GGA-PBE predicts that orthorhombic titanium niobium silicide (TiNbSi4) (Amm2, No. 38) (remark: doubtful: it includes the strain energy of another functional's geometry) has a formation energy of -0.46 eV atom⁻¹.
r2SCAN meta-GGA gives monoclinic yttrium scandium nitride (Y2Sc3N5) (C2/m, No. 12) (+3% (100) biaxial strain, out-of-plane dimension fixed) a strain-induced change in total energy of 30.63 meV per atom and a mean in-plane stress σ∥ (positive = tensile) of 12.26 GPa.
GGA-PBEsol gives trigonal K3NaTe2O8 (P-3m1, No. 164) a lowest zone-center optical phonon frequency (negative if imaginary) of -50.04 cm⁻¹, an average high-frequency dielectric constant of 2.776, a n∞ (orientational average) of 1.666 and an optical birefringence (extraordinary minus ordinary) of 0.023.
PET-OMat-S (machine-learned potential) gives orthorhombic PdNiGeSi (Pmn2_1, No. 31) (ε_biax = -0.5% in the (100) plane) a mean atomic volume of 14.4 Å³/atom.